DFT results

α-cristobalite SiO2(101) with a surface chlorine density of 4.9 nm⁻², etch step (*O)3SiCl + HF(g) + H2O(g) → (*O)3SiF + HCl(g) + H2O(g) (HF replacing Cl, with H2O as the proton's relay), 1.63 nm² cell by r²SCAN+rVV10 => Si-F distance at the transition state (a bond that the reaction forms) 1.84 Å, O-H distance at the transition state (a bond that the reaction forms) 1.09 Å, Cl-H distance at the transition state (a bond that the reaction forms) 2.12 Å, scissile F–H bond length in the transition structure 1.28 angstrom, scissile O–H bond length in the transition structure 0.99 angstrom, scissile Si–Cl bond length in the transition structure 2.17 angstrom
Si(100)-(2×1):H with one H on each dimer atom, etch step (*Ge)(*Si)(*SiH)SiF + HF(g) → (*Si)(*SiH)SiF2 + *GeH (HF breaking the Si-Ge back bond; Ge in place of one of the site's Si neighbours), 1.18 nm² cell by r²SCAN+rVV10 => r(Si-F) at the TS, bond formed 1.94 angstrom, r(Ge-H) at the TS, bond formed 1.92 angstrom, F-H separation at the saddle point (bond broken in the reaction) 1.07 angstrom, Si-Ge separation at the saddle point (bond broken in the reaction) 2.81 angstrom, lower bound on the imaginary frequency of the transition state 442 cm-1
β-Si3N4(0001) with 6.0 NH2 and 6.0 NH per nm², etch step (*N)2(*NH)SiF + HF(g) → (*N)2SiF2···*NH2 (HF adding across the Si-N back bond (to *NH); biaxially strained by +4%), 1.62 nm² cell by r²SCAN+rVV10 => Si-F distance at the transition state (a bond that the reaction forms) 2.27 Å, N-H distance at the transition state (a bond that the reaction forms) 1.04 Å, scissile F–H bond length in the transition structure 1.60 angstrom, lower bound on the imaginary frequency of the transition state 254 cm-1